Formula  Symmetry  System  Theory  Remark  Formation energy relative to that of off-center C on Al's site, at the 1a Al site [eV]
Pd2Al3  P-3m1  rearranged defect that replaces one Al with C  r²SCAN  not checked against measurements  -0.83